We ran r2SCAN meta-GGA on a neutral palladium antisite on the yttrium site in Y$_{3}$PdIn$_{2}$Al$_{3}$ (space group P31m, #157) (27-atom supercell, elemental reference states) and found that its formation enthalpy is 2.12 eV.
When a neutral vacant silicon site (site 1 of 4) in ordered Ge$_{0.3}$Si$_{0.7}$ (space group I-4m2, #119) (supercell of 50 atoms, under silicon-rich conditions) is calculated with r2SCAN meta-GGA, the formation enthalpy is 4.18 eV.